Computed values

1. tetragonal SnMn2BaO6 [P4/mmm, tetragonal], at a pressure of 3 GPa: PBEsol magnetization M 0.60 μB/atom
2. hexagonal ordered W0.5Mo0.5Te2 [P-6m2, hexagonal]: r2SCAN+rVV10 bulk modulus B0 40 GPa